r2SCAN+SOC predicts that the (11-20) surface plane of trigonal AgPt2 (P-3m1, #164) (film thickness 12.4 Å) has a vacuum work function of 4.81 eV. vdW-DF3-opt2 gives an Ag-for-Hg substitution in hexagonal HgP2 (P6_3/mmc, #194) (doped with 25% silver) a calculated energy gap between occupied and unoccupied states of 0.000 eV. HSE06 gives tetragonal Bi2SnIn9 (P4/mmm, #123) a N(E) within ~0.4 eV of EF of 0.474 states/eV per atom. r2SCAN+rVV10 gives SnSi3S6 (R3) a calculated Eg of 1.04 eV. HISS predicts that the (100) surface plane of orthorhombic In2PAs (Pmn2_1, #31) (film thickness 4.2 Å) (remark: doubtful: it includes the strain energy of another functional's geometry) has a surface energy of 0.54 J/m^2. r2SCAN+SOC gives tetragonal ZrHf2C3 (I4/mmm, #139) (remark: doubtful: it includes the strain energy of another functional's geometry) a ΔEf of -1.11 eV/atom. HSE06 predicts that the (001) surface plane of monoclinic InRuO4 (P2/c, #13) (film thickness 10.4 Å) (remark: not the ground state) has a valence band maximum below the vacuum level of 6.73 eV. DSH gives ZnN2F2 (C2/m) a calculated maximum bandgap in the neighbourhood of the Fermi energy of 11.52 eV and a calculated energy gap between occupied and unoccupied states of 11.52 eV. LDA predicts that the (100) surface plane of tetragonal Sn2Pb3S3Se2 (I4mm, #107) (film thickness 8.4 Å) (remark: doubtful: it includes the strain energy of another functional's geometry) has a surface energy of 0.38 J/m^2. HSE06+D3(BJ) predicts that a Cd-for-Hg substitution in orthorhombic HgO (1 of 16 replaced) (remark: doubtful: it includes the strain energy of another functional's geometry) has an energy of substitution of -1.20 eV. SOGGA gives orthorhombic AlRu2P (Cmcm, #63) (remark: doubtful: it includes the strain energy of another functional's geometry) a ΔEf of -0.64 eV/atom. AM05 gives a neutral Mo vacancy in TaW2Mo (Fm-3m) (32-atom cell) a N(E) within ~0.4 eV of EF of 0.596 states/eV per atom.